DFT results

## Co7Cu (Fm-3m), neutral Co-on-Cu antisite, 32-atom cell
mBEEF results
D(E) averaged from about 0.4 eV below to about 0.4 eV above EF: 0.775 states/eV per atom
spin polarization near the Fermi level: -66.97 %
net μ_spin per cell: 51.87 μB
largest single-site spin moment (m_max): 1.848 μB

## InGa3Sb4 (Pmm2), As substituting for Sb (next to 4 Ga), 1 in 16
DFT-HSE06 results
computed largest energy gap near the Fermi level: 0.432 eV
computed HOMO-LUMO gap: 0.432 eV
experiment: undoped Ga0.75In0.25Sb (alloy, F-43m): band gap = 0.5 eV (polycrystal, 300 K, electrical and optical)

## C15 NbCr2, substitutional rhenium impurity at the chromium site (Re_Cr), 1 out of 16
DFT-PBEsol results
ΔE_sub: -0.19 eV

## BaSr2Zn, (110) film, about 8 Å thick (on the ordered crystal's own axes), with Ca for the outermost Ba
N12 results
remark: doubtful
D(E) averaged from about 0.2 eV below to about 0.2 eV above EF: 1.158 states/eV per atom

## trigonal gold tin arsenide (AuSnAs) (P3m1, no. 156), substitutional lead impurity at the tin site (Pb_Sn), 1 out of 9
DFT-PBEsol results
D(E) averaged from about 0.4 eV below to about 0.4 eV above EF: 0.522 states/eV per atom

## VMo2B2 (P4/mbm), (101) surface, 9.6 Å film
MS-B86bl results
computed energy gap: 0.00 eV

## Sc2Co3Al (P63/mmc), (10-10) surface, 4.3 Å film
MACE-MPA-0 (machine-learned potential) results
E_surf: 1.74 J/m2

## trigonal copper rhodium fluoride (CuRhF6) (P-31c, no. 163)
TASK results
largest single-site spin moment (m_max): 0.917 μB

## orthorhombic AgCdHgAlS4 (Ama2, no. 40)
PET-OMat-S (machine-learned potential) results
bulk modulus B0: 47 GPa

## Ta4FeRh (P4/mcc)
r²SCAN-L results
D(E) averaged from about 0.4 eV below to about 0.4 eV above EF: 0.944 states/eV per atom

## monoclinic Sc5NO5 (C2/m, no. 12)
DFT-HSE06 results
D(E) averaged from about 0.4 eV below to about 0.4 eV above EF: 0.209 states/eV per atom

## NbNi2Zn3 (P4/mmm)
WC results
D(E) averaged from about 0.4 eV below to about 0.4 eV above EF: 0.548 states/eV per atom